Within DFT-HSE06, CsTaO2F2 [P4/mmm, no. 123] is found to have an E_form of -3.08 eV per atom. Li3CuSn [R3m, no. 160] was studied in r2SCAN+rVV10, where its E_form equals -0.29 eV per atom. Cs4Te2Cl3 [P4/mmm] was studied in r2SCAN+rVV10, where its E_form equals -1.78 eV per atom. Ca2PdIn [Fm-3m] was studied in DFT-r2SCAN, where its E_form equals -0.52 eV per atom. Li2BaCdAs2 [P3m1, no. 156] was studied in DFT-r2SCAN, where its E_form equals -0.93 eV per atom. Within r2SCAN+rVV10, Nb3Se5Br7 [P21/m] is found to have an E_form of -0.92 eV per atom. Within DFT-r2SCAN, YbCoH3 [Pm-3m] is found to have an E_form of -0.53 eV per atom. Within DFT-r2SCAN, YCd2In [P4/mmm, no. 123] is found to have an E_form of -0.40 eV per atom. TlSnTe2 [R-3m, no. 166] was studied in r2SCAN+rVV10, where its E_form equals -0.29 eV per atom. Within DFT-r2SCAN, HfBe2Ge2 [P-3m1] is found to have an E_form of -0.21 eV per atom. Within DFT-r2SCAN, LaNiSi [I41md, no. 109] is found to have an E_form of -0.73 eV per atom. Ti2NbIn [P42/mmc, no. 131] was studied in r2SCAN+rVV10, where its E_form equals -0.13 eV per atom. Within DFT-r2SCAN, AgLuS2 [I41md, no. 109] is found to have an E_form of -1.49 eV per atom. Ti2CH [P3m1, no. 156] was studied in DFT-r2SCAN, where its E_form equals -0.79 eV per atom. Na2TiMo2O9 [P3c1, no. 158] was studied in DFT-r2SCAN, where its E_form equals -2.38 eV per atom. Zr3CoIr2Sn3 [P-62m, no. 189] was studied in DFT-r2SCAN, where its E_form equals -0.70 eV per atom.